amorphous In-Ga-Zn oxide (In:Ga:Zn = 1:4:1), Zn atom (bonded to 4 O at 1.92 to 2.46 Å), defect-free, quenched sample 1; r2SCAN with semicore states (remark: such values missed their lab check; a learned potential made the glass; the sign means little, as η is near 1); quadrupole coupling C_Q of ⁶⁷Zn 37.3 MHz